Computed values

Task: estimate the r2SCAN molecular dynamics result for the recoil ejection of CuN from the surface of surface obtained by adding 4.6 N atoms per nm² to bare Cu(111) (collective kick of the CuN unit (shared ligands in) along the surface normal, outward, 8 Cu–Cu, 1 Cu–N and 3 N–Cu bonds to the surface, Cu at −0.27 Å relative to the highest atom, 0.66 nm² cell, 0 K, one 8.228 eV trajectory).
Answer: gain in potential energy (at 12.98 fs) 0.88 eV, gain in potential energy (at 25.29 fs) 2.04 eV, gain in potential energy (at 40.85 fs) 2.91 eV, gain in potential energy (at 61.94 fs) 4.43 eV, gain in potential energy (at 87.2 fs) 5.86 eV and gain in potential energy (at 118.08 fs) 6.15 eV

Task: estimate the r2SCAN molecular dynamics result for the recoil ejection of O from the surface of fluorinated bixbyite Y2O3(111), with 9.3 F per nm² (PKA: O with 3 O–Y bonds to the surface, depth from topmost atom: 0.35 Å, E_PKA = 10.97 eV, direction: outward normal, cell: 1.94 nm², temperature: 0 K, one trajectory).
Answer: gain in potential energy (at 50.41 fs) 8.87 eV and gain in potential energy (at 62.06 fs) 9.10 eV

Task: estimate the r2SCAN molecular dynamics result for the recoil ejection of Ge from the surface of dimerized Ge(100) (2×1) with a single Cl chemisorbed on every dimer atom (θ = 0° kick along the outward normal to Ge, 10.42 eV, anchored by 4 Ge-Ge bonds, 3.28 Å below the highest atom, 1.28 nm² cell, 0 K, single trajectory).
Answer: gain in potential energy (at 100.35 fs) 5.87 eV, gain in potential energy (at 120.03 fs) 6.51 eV, gain in potential energy (at 141.93 fs) 7.30 eV, gain in potential energy (at 171.52 fs) 7.80 eV, gain in potential energy (at 202.78 fs) 7.70 eV and gain in potential energy (at 238.51 fs) 7.91 eV

Task: estimate the r2SCAN molecular dynamics result for the recoil ejection of O from the surface of surface obtained by adding 11.9 O atoms per nm² to bare Ru(0001) (outermost O atom with 3 O-Ru bonds to the surface, 5.392 eV recoil along the outward surface normal, 0.76 nm² cell, 0 K, single trajectory).
Answer: gain in potential energy (at 7.06 fs) 1.73 eV, gain in potential energy (at 16.97 fs) 3.86 eV, gain in potential energy (at 32.61 fs) 4.52 eV and gain in potential energy (at 53.61 fs) 4.88 eV